crystal & space group & case & method & remark & result & lab value \\
\hline
orthorhombic tridymite (SiO$_2$) & C222$_1$ & (110) facet, 4.4 Å film & PBE+D3(BJ) & - & electron affinity (EA) 3.0 eV & SiO2 (amorphous): electron affinity 0.9 eV (298 K) \\
Sc$_2$Zn$_2$InGaO$_8$ & Cm & neutral Sc vacancy (site 1 of 2), 28-atom cell & HSE06+D3(BJ)-ATM & - & theoretical widest DOS gap near the Fermi level E$_F$ 1.407 eV; theoretical highest occupied to lowest unoccupied eigenvalue gap 0.539 eV; net magnetic moment of the simulation cell (spin only) 3 μB; maximum local spin moment 0.727 μB & - \\
NbW$_3$S$_8$ & Pm & - & r2SCAN+D3(BJ) & - & volume 19 A^3/atom & - \\
AuGa(001) surface & Pnma & 6.5 Å film & optB88-vdW & - & vacuum work function 4.3 eV & - \\
GeSiCSn & R3m & (11-20) surface, 7.5 Å film & PBE+D3 & doubtful: it includes the strain energy of another functional's geometry & surface energy σ 1.2 J m-2 & - \\
CoAgAs4 & R-3m & - & PBE+SOC & - & density of electronic states g(E) within roughly 0.4 eV on either side of the Fermi level 0.477 states/eV per atom & - \\
Pd & Fm-3m & (001) surface, 7.8 Å film & PBE & - & surface energy σ 1.5 J m-2 & Pd (fcc, Fm-3m): mean surface energy 2.1 J/m² \\
TaNb3V2C6 & C2/m & (100) surface, 9.2 Å film & LDA & doubtful: it includes the strain energy of another functional's geometry & surface energy σ 3.5 J m-2 & - \\
TaNb4N5 & Amm2 & Cl substituting for N (site 5 of 5), 20% Cl & vdW-DF-cx & - & density of electronic states g(E) within roughly 0.4 eV on either side of the Fermi level 0.309 states/eV per atom & - \\
CoNiSi$_4$ & R$\bar{3}$m & neutral Ni on the Si site (4-fold site), 24-atom cell, from the pure elements & SevenNet-0 (machine-learned potential) & - & energy of formation -0.3 eV & - \\
NbMoCN & P3m1 & Sb at the Mo position, 11.1% Sb & r2SCAN & - & unit cell dimension a 2.990 Å; cell parameter along the c axis 5.538 Å; average distance from the dopant site to its 6 nearest neighbors 2.359 Å; per-atom volume change ΔV/V$_0$ 2.350 % & - \\
In$_3$P$_2$As & I$\bar{4}$m2 & neutral As vacancy, 30-atom cell, from the pure elements & PET-OMat-S (machine-learned potential) & - & energy of formation 2.1 eV & - \\
MgZnCd2O4 & Pm & - & mBJ & - & orientationally averaged effective hole mass (harmonic average) 1.178 m0 & - \\
CsRbCu$_2$Hf$_2$N$_4$ & I$\bar{4}$2m & - & PET-OMAD-S (machine-learned potential) & - & ΔH$_f$ -0.7 eV per atom & - \\
Ti2Ag & I4/mmm & - & LDA & - & unit cell dimension a 2.852 Å; cell parameter along the c axis 11.81 Å; volumetric mass density 7.038 g/cc; average nearest-neighbor distance 2.777 Å; shortest interatomic contact 2.739 Å & a = 2.95 Å (MoSi2 type (C11b)) \\
W2Mo2SeS3Te4 & - & sheet & HSE06@PBE & - & theoretical E$_{gap}$ 1.7 eV & - \\
HfTiSbP(11$\bar{2}$0) surface & P6$_3$mc & 5.6 Å film & PBE & doubtful & density of electronic states g(E) within roughly 0.2 eV on either side of the Fermi level 0.392 states/eV per atom & - \\
In$_2$AlN$_3$ & Cm & neutral N vacancy (site 4 of 6), 24-atom cell & r2SCAN & doubtful & net magnetic moment of the simulation cell (spin only) 0.458 μB; maximum local spin moment 0.029 μB & - \\
YMnAl & - & (100) surface slab, about 10 Å thick (on the ordered crystal's own axes), with Pb for the outermost Al & r2SCAN & - & magnetic moment 1.2 Bohr magnetons per atom & - \\
Mg$_2$SSe(11$\bar{2}$0) surface & R3m & 4.1 Å film & r2SCAN & - & theoretical E$_{gap}$ 3.4 eV & - \\
HfZr$_3$Sn$_4$Te$_{16}$ & - & free-standing 2D crystal & r2SCAN & doubtful: it includes the strain energy of another functional's geometry & mixing energy relative to isostructural ZrSnTe$_4$ and HfSnTe$_4$ sheets -0.023 meV/atom & - \\
Pb$_5$S$_3$Se$_2$ & C2/m & neutral Se vacancy, 30-atom cell & HSE06@PBE & - & theoretical widest DOS gap near the Fermi level E$_F$ 0.458 eV; theoretical highest occupied to lowest unoccupied eigenvalue gap 0.458 eV & - \\
ZrSe$_3$ & P2$_1$/m & - & PBE+D3(BJ) & - & density of electronic states g(E) within roughly 0.4 eV on either side of the Fermi level 0.145 states/eV per atom & - \\
Ge$_2$SbScSe$_5$ & P3m1 & free-standing 2D crystal, 1 layer & PET-OMat-S (machine-learned potential) & doubtful: it includes the strain energy of another functional's geometry & ΔH$_f$ -0.6 eV per atom & - \\
Sc2InN3 & P-3m1 & (10-10) surface, 8.4 Å film & PBE & doubtful: it includes the strain energy of another functional's geometry & surface energy σ 2.7 J m-2 & - \\
HfWN2 & P-6m2 & C substituting for N, 1 in 18 & rev-vdW-DF2 & - & density of electronic states g(E) within roughly 0.4 eV on either side of the Fermi level 0.145 states/eV per atom & - \\
PbSi$_5$C$_6$ & P3m1 & neutral C vacancy (site 1 of 6), 36-atom cell, from the pure elements & WC & doubtful: it includes the strain energy of another functional's geometry & energy of formation -2.2 eV & - \\
PtAl$_7$ & Fmmm & - & PET-OMat-S (machine-learned potential) & - & volume 16 A^3/atom & - \\
CsK$_3$Se$_2$S$_4$ & Cm & - & PBEsol & - & orientationally averaged effective hole mass (harmonic average) 1.717 m0; enthalpy of mixing ΔH$_{mix}$ from the Cm end members CsK$_3$Se$_6$ and CsK$_3$S$_6$ -2.911 meV/atom & - \\
NaTlSb$_2$Te$_4$ & P$\bar{1}$ & neutral Sb vacancy, 32-atom cell, from the pure elements & PBE & doubtful: it includes the strain energy of another functional's geometry & energy of formation 1.6 eV & - \\
Ge$_2$Sb$_4$SeTe$_7$ & P1 & Sn at the Sb position (site 3 of 4), 1 in 8 & optB88-vdW & doubtful: it includes the strain energy of another functional's geometry & substitution energy -0.3 eV & - \\
Ga$_4$As$_3$Bi & Pmm2 & Si at the As position (site 1 of 2), 16.7% Si & PBEsol & doubtful & average distance from the dopant site to its 4 nearest neighbors 2.393 Å & - \\